1. alpha-cristobalite SiO2 (101) surface, single silanol coverage 4.9 /nm², reaction O-Hf(C5H5)(NMe2)2* + N2H4 → O-Hf(C5H5)(NMe2)(NHNH2)* + HNMe2 (co-reactant's ligand exchange; following O-H* + HfCp(NMe2)3 → O-Hf(C5H5)(NMe2)2* + HNMe2; the grafted Hf is bonded to one O of the surface), slab model with a 1.63 nm² lateral cell: r2SCAN+rVV10 (remark: not checked against measurements) adsorption energy before reaction (negative if bound) -0.92 eV, reaction energy (from the separated reactants to the separated products) -0.45 eV, reaction energy (from the separated reactants to the adsorbed products, before desorption) -0.64 eV, desorption energy of the gaseous product 0.20 eV
2. H/Si(100)-(2×1) with H-Si-Si-H dimers, etch step (*Si)2(*SiH)SiH + CF3(g) → (*Si)2(*SiH)Si• + CHF3(g) (CF3• taking H), simulation box with 1.18 nm² in-plane area: HSE06-D3(BJ)//r2SCAN+rVV10 (remark: not checked against measurements) adsorption energy before reaction (negative if bound) -0.14 eV, reaction energy (from the separated reactants to the separated products) -1.25 eV, reaction energy (from the separated reactants to the adsorbed products, before desorption) -1.41 eV, desorption energy of the gaseous product 0.17 eV
3. Ge(100)-(2×1), with one OH and one H on each dimer, and every OH on the same side of the row, etch step (*Ge)2(*GeH)Ge(OH) + HBr(g) → (*Ge)2(*GeH)GeBr + H2O(g) (HBr replacing OH), at the Ge that starts bonded to O at 1.80, Ge at 2.44, Ge at 2.45 and Ge at 2.52 Å, whose 1.80 Å bond breaks, 1.28 nm² cell: HSE06-D3(BJ)//r2SCAN+rVV10 with a ωB97M-V cluster correction (remark: not checked against measurements; a proton is already shared or passed in the adsorbed state) adsorption energy before reaction (negative if bound) -0.92 eV
4. bare α-Al2O3(0001) slab, etch step PF3(g) → F (on 1 Al) + PF2 (on 1 Al and 1 O), with the surface's Al-O parted (PF3 breaking its P-F bond), simulation box with 1.37 nm² in-plane area: rev-vdW-DF2//r2SCAN+rVV10 (remark: not checked against measurements) adsorption energy before reaction (negative if bound) -0.73 eV, reaction energy (from the separated reactants to the product) -1.97 eV
5. AlN(10-10), with one NH2 on each top Al and one H on each top N, reaction N-AlH2(NMe3)* + NH3 → N-AlH(NH2)(NMe3)* + H2 (co-reactant's ligand exchange; following N-H* + AlH3(NMe3) → N-AlH2(NMe3)* + H2; the grafted Al is bonded to one N and two NH2 of the surface), 0.93 nm² cell: RPBE//r2SCAN+rVV10 (remark: not checked against measurements) adsorption energy before reaction (negative if bound) 0.10 eV, reaction energy (from the separated reactants to the adsorbed products, before desorption) -0.45 eV
6. β-Si3N4(0001) bearing 6.0 NH2 groups and 6.0 NH groups per nm², reaction N-H* + FeCp2 → N-Fe(C5H5)* + CpH (first ligand exchange), slab model with a 1.50 nm² lateral cell: ωB97M-V//r2SCAN+rVV10 (remark: not checked against measurements) adsorption energy before reaction (negative if bound) -0.57 eV, reaction energy (from the separated reactants to the separated products) 1.25 eV, reaction energy (from the separated reactants to the separated products, at the best site found) 0.83 eV